Calculations on a freestanding Hf0.5Zr0.5O2 membrane with (001) faces and 6 cation layers, derived from the antipolar orthorhombic Pbca polymorph (indexed with a = 10.0 Å, b = 5.2 Å, c = 5.1 Å, Hf and Zr on alternating planes, each surface with 2 NH in place of O per 53 Å²) with r2SCAN+rVV10 (remark: not checked against measurements) yield an in-plane surface stress τ in the direction of the 5.24 Å cell vector (positive in tension) of -0.50 N/m, an in-plane surface stress normal to the 5.24 Å lattice vector (positive = tensile) of -0.28 N/m and an absolute in-plane shear surface stress parallel to the 5.24 Å cell edge of 0.01 N/m.